Computed values

Crystal; System; Theory; Remark; Result
bare Cu(111) slab; "reaction Co(CO)3(NO) → Co(CO)2(NO)* + CO* at a full inhibitor layer of aniline (bound by aniline → C6H6N* + ½ H2; 5.4 per nm²), less one molecule per cell,, 1.48 nm² cell, gas at 10 Pa"; transition-state theory on rev-vdW-DF2//r2SCAN+rVV10; "not checked against measurements; the product can fall back, so it assumes a further step that takes 1 s; the top may be a constrained point on the way into the layer; with estimated vibrations"; "log10 of the site-normalised net rate (s⁻¹) at 150 °C, parallel reactions not considered -29.1; log10 of the site-normalised net rate (s⁻¹) at 250 °C, parallel reactions not considered -26.0; log10 of the site-normalised net rate (s⁻¹) at 350 °C, parallel reactions not considered -23.9"
methylated amorphous SiO2 (a model of SiOCH), with 2.8 Si-CH3 and 1.4 OH per nm²; "reaction O-[C3H9Si]* + AlH3(NMe3) → O-AlH2(NMe3)* + [C3H9Si]H (AlH3(NMe3) = trihydrido(trimethylamine)aluminium) at a full inhibitor layer of (dimethylamino)trimethylsilane (bound by SiMe3(NMe2) + H* → SiC3H9* + C2H7N; 0.7 per nm²), 1.45 nm² cell, gas at 10 Pa"; transition-state theory on HSE06-D3(BJ)//r2SCAN+rVV10; "not checked against measurements; an unconfirmed saddle; one patch of a glass that a learned potential made; the slab may have a lower form; with estimated vibrations"; "log10 of the site-normalised net rate (s⁻¹) at 150 °C, parallel reactions not considered -6.2; log10 of the site-normalised net rate (s⁻¹) at 250 °C, parallel reactions not considered -5.4; log10 of the site-normalised net rate (s⁻¹) at 350 °C, parallel reactions not considered -4.8"
clean TiN(100) surface; "reaction [C6H6N]* + ZrCp(NMe2)3 → NMe2* + [C6H6N]Zr(C5H5)(NMe2)2 (ZrCp(NMe2)3 = (cyclopentadienyl)tris(dimethylamido)zirconium) at a full inhibitor layer of aniline (bound by aniline → C6H6N* + ½ H2; 4.5 per nm²), 1.78 nm² cell, gas at 10 Pa"; transition-state theory on optB88-vdW//r2SCAN+rVV10; "not checked against measurements; from a constrained structure, not a true saddle; its electronic state is in doubt; the final products' energy is unknown; with estimated vibrations"; "log10 of the site-normalised net rate (s⁻¹) at 150 °C, parallel reactions not considered -67.3; log10 of the site-normalised net rate (s⁻¹) at 250 °C, parallel reactions not considered -55.8; log10 of the site-normalised net rate (s⁻¹) at 350 °C, parallel reactions not considered -47.9"
bare W(110) slab; "reaction [C4H9S]* + Si(OH)(OtBu)3 → OH* + [C4H9S]Si(OtBu)3 (Si(OH)(OtBu)3 = tris(tert-butoxy)(hydroxy)silane) at a full inhibitor layer of butanethiol (bound by BuSH → C4H9S* + ½ H2; 6.1 per nm²), 1.48 nm² cell, gas at 10 Pa"; transition-state theory on optB88-vdW//r2SCAN+rVV10; "not checked against measurements; a surface atom is drawn up, over an unknown barrier; an inhibitor lifts off the surface, over an unknown barrier; from a constrained structure, not a true saddle; the final products' energy is unknown; with estimated vibrations"; "log10 of the site-normalised net rate (s⁻¹) at 150 °C, parallel reactions not considered -134.3; log10 of the site-normalised net rate (s⁻¹) at 250 °C, parallel reactions not considered -109.5; log10 of the site-normalised net rate (s⁻¹) at 350 °C, parallel reactions not considered -92.6"
(-111) facet of monoclinic HfO2 bearing 2.3 terminal and 2.3 bridging hydroxyl (OH) groups per square nanometer; "reaction O-H* + Ru(EtCp)2 → O-Ru(EtCp)* + EtCpH (Ru(EtCp)2 = bis(ethylcyclopentadienyl)ruthenium) at a full inhibitor layer of aniline (bound by aniline + OH* → C6H6N* + H2O; 4.6 per nm²), less one molecule per cell,, 1.31 nm² cell, gas at 10 Pa"; transition-state theory on HSE06-D3(BJ)//r2SCAN+rVV10; "not checked against measurements; from a constrained structure, not a true saddle; the final products' energy is unknown; with estimated vibrations"; "log10 of the site-normalised net rate (s⁻¹) at 150 °C, parallel reactions not considered -68.7; log10 of the site-normalised net rate (s⁻¹) at 250 °C, parallel reactions not considered -55.8; log10 of the site-normalised net rate (s⁻¹) at 350 °C, parallel reactions not considered -47.0"
amorphous Si3N4 with surface densities of 4.3 NH2 and 4.3 NH per nm²; reaction Ru(acac)2(CO)2 → Ru(acac)2(CO)* + CO (Ru(acac)2(CO)2 = bis(acetylacetonato)dicarbonylruthenium), 2.33 nm² cell, gas at 10 Pa; transition-state theory on optB88-vdW//r2SCAN+rVV10; "r2SCAN+rVV10 missed its lab check on sticking probabilities; its edge-sharing tetrahedra may be unusually reactive; one patch of a glass that a learned potential made; the saddle may be that of another motion; the slab has a lower form; with estimated vibrations"; "log10 of the site-normalised net rate (s⁻¹) at 150 °C, parallel reactions not considered -13.8; log10 of the site-normalised net rate (s⁻¹) at 250 °C, parallel reactions not considered -12.1; log10 of the site-normalised net rate (s⁻¹) at 350 °C, parallel reactions not considered -10.9; log10 of the site-normalised net rate (s⁻¹) at 450 °C, parallel reactions not considered -10.0"
Ru(0001), with a quarter layer of O in hcp hollows (2×2); "reaction Ru(EtCp)2 → C14H17Ru* + H* (by C-H scission, on the surface's metal atoms; Ru(EtCp)2 = bis(ethylcyclopentadienyl)ruthenium) at a full inhibitor layer of (dimethylamino)trimethylsilane (bound by SiMe3(NMe2) → SiC3H9* + C2H6N*; 1.1 per nm²), 1.76 nm² cell, gas at 10 Pa"; transition-state theory on rev-vdW-DF2//r2SCAN+rVV10; "not checked against measurements; assumes that the H is carried off; the inhibitors move aside, over an unknown barrier; with estimated vibrations"; "log10 of the site-normalised net rate (s⁻¹) at 150 °C, parallel reactions not considered -4.3; log10 of the site-normalised net rate (s⁻¹) at 250 °C, parallel reactions not considered -3.5; log10 of the site-normalised net rate (s⁻¹) at 350 °C, parallel reactions not considered -3.0"
clean TiC(100) surface; reaction Hf(NEtMe)4 → Hf(NEtMe)3* + NEtMe* (Hf(NEtMe)4 = tetrakis(ethylmethylamido)hafnium), 1.21 nm² cell, gas at 10 Pa; transition-state theory on rev-vdW-DF2//r2SCAN+rVV10; "this method missed its lab check on sticking probabilities; a higher saddle may lie on the way; crowded by its periodic images; the product can fall back, so it assumes a further step that takes 1 s"; "log10 of the site-normalised net rate (s⁻¹) at 150 °C, parallel reactions not considered -0.2; log10 of the site-normalised net rate (s⁻¹) at 250 °C, parallel reactions not considered -1.0; log10 of the site-normalised net rate (s⁻¹) at 350 °C, parallel reactions not considered -3.7; log10 of the site-normalised net rate (s⁻¹) at 450 °C, parallel reactions not considered -5.7"
Mo(110), with half a layer of O in threefold hollows (2×1); "reaction Hf(NMe2)4 → HfC6H18N3* + C2H6N* (Hf(NMe2)4 = tetrakis(dimethylamido)hafnium) at a full inhibitor layer of butanethiol (bound by BuSH → C4H9S* + ½ H2; 5.0 per nm²), less one molecule per cell,, 1.82 nm² cell, gas at 10 Pa"; transition-state theory on r2SCAN+rVV10; "not checked against measurements; from a constrained structure, not a true saddle; the final products' energy is unknown; the inhibitors move aside, over an unknown barrier; the reference layer relaxed to a lower form; with estimated vibrations"; "log10 of the site-normalised net rate (s⁻¹) at 150 °C, parallel reactions not considered -36.2; log10 of the site-normalised net rate (s⁻¹) at 250 °C, parallel reactions not considered -30.7; log10 of the site-normalised net rate (s⁻¹) at 350 °C, parallel reactions not considered -27.0"
hydroxylated monoclinic ZrO2(-111), with 4.5 bridging OH per nm², carrying the product of Ru(chd)(CO)3 → Ru(chd)(CO)2* + CO; reaction Ru(chd)(CO)2* + H2 → Ru(chd)(CO)(H2)* + CO, 1.33 nm² cell, gas at 10 Pa; transition-state theory on HSE06-D3(BJ)//r2SCAN+rVV10; not checked against measurements; "log10 of the site-normalised net rate (s⁻¹) at 150 °C, parallel reactions not considered -11.2; log10 of the site-normalised net rate (s⁻¹) at 250 °C, parallel reactions not considered -8.2; log10 of the site-normalised net rate (s⁻¹) at 350 °C, parallel reactions not considered -6.2; log10 of the site-normalised net rate (s⁻¹) at 450 °C, parallel reactions not considered -4.7"
H-passivated Si(110) with a single H bonded to every outermost Si atom; reaction Si-H* + GeCl4 → Si-GeCl3* + HCl, 1.25 nm² cell, gas at 10 Pa; transition-state theory on HSE06-D3(BJ)//r2SCAN+rVV10; "r2SCAN+rVV10 missed its lab check on sticking probabilities; with estimated vibrations"; "log10 of the site-normalised net rate (s⁻¹) at 150 °C, parallel reactions not considered -23.3; log10 of the site-normalised net rate (s⁻¹) at 250 °C, parallel reactions not considered -18.8; log10 of the site-normalised net rate (s⁻¹) at 350 °C, parallel reactions not considered -15.7; log10 of the site-normalised net rate (s⁻¹) at 450 °C, parallel reactions not considered -13.5"
amorphous Al2O3 with 7.2 OH per 100 Å² of surface; "reaction O-H* + MoCl5 → O-MoCl4* + HCl at a full inhibitor layer of (dimethylamino)dimethyl(3,3,3-trifluoropropyl)silane (bound by SiMe2(C2H4CF3)(NMe2) + H* → SiC5H10F3* + C2H7N; 1.8 per nm²), 1.11 nm² cell, gas at 10 Pa"; transition-state theory on rev-vdW-DF2//r2SCAN+rVV10; "not checked against measurements; an unconfirmed saddle; one patch of a glass that a learned potential made; the slab has a lower form; with estimated vibrations"; "log10 of the site-normalised net rate (s⁻¹) at 250 °C, parallel reactions not considered -7.8; log10 of the site-normalised net rate (s⁻¹) at 400 °C, parallel reactions not considered -6.5; log10 of the site-normalised net rate (s⁻¹) at 550 °C, parallel reactions not considered -5.7"
amorphous MoO3 with an OH density of 4.1 nm⁻², as a model of native Mo oxide; "reaction O-H* + Ru(EtCp)2 → O-Ru(EtCp)* + EtCpH (Ru(EtCp)2 = bis(ethylcyclopentadienyl)ruthenium) at a full inhibitor layer of butanethiol (bound by BuSH + OH* → C4H9S* + H2O; 4.1 per nm²), less one molecule per cell,, 1.46 nm² cell, gas at 10 Pa"; transition-state theory on r2SCAN+rVV10; "not checked against measurements; a spectator ligand has slipped on or left its metal; from a constrained structure, not a true saddle; its electronic state is in doubt; one patch of a glass that a learned potential made; other bonds change too; with estimated vibrations"; "log10 of the site-normalised net rate (s⁻¹) at 150 °C, parallel reactions not considered -12.8; log10 of the site-normalised net rate (s⁻¹) at 250 °C, parallel reactions not considered -10.6; log10 of the site-normalised net rate (s⁻¹) at 350 °C, parallel reactions not considered -9.0"